Simulation summary

crystal  symmetry  case  functional  remark  gallium-69 contact hyperfine constant [MHz]  dipolar hyperfine coupling T(⁶⁹Ga) (A∥ = A_iso + 2T) [MHz]
wurtzite gallium(III) nitride  #186  Ga antisite on the N site, charge 0, spin 1, about C3v symmetry, nucleus: Ga with 3 N at 1.92 to 1.94 Å and 1 Ga at 2.30 Å, 2.3 Å from the atom with the most spin, mean of 3 alike  PBEsol on HSE06 geometries  the isotropic part lacks core polarization  236  31.6
β-Ga2O3  C2/m  Co on Ga's site, charge +1, spin 1/2, on the Ga site with 6 O at a mean 2.00 Å, about Cs symmetry, nucleus: Ga with 4 O at 1.82 to 1.90 Å, 3.3 Å from the atom with the most spin  DD-PBE0 on HSE06 geometries  the isotropic part lacks core polarization  13.0  1.75